DFT results

## GaEt3 adsorbed on bare wurtzite ZnO(10-10), molecularly adsorbed at 0.75 per nm²
r2SCAN+rVV10 results
shortest interfacial Ga-Zn bond, adsorbate Ga to substrate Zn: 2.60 angstrom
shortest interfacial C-Zn bond, adsorbate C to substrate Zn: 2.14 angstrom
shortest interfacial Ga-O bond, adsorbate Ga to substrate O: 1.96 angstrom
largest adsorption-induced change in Ga-C bond length: 0.291 angstrom
largest adsorption-induced change in C-H bond length: 0.016 angstrom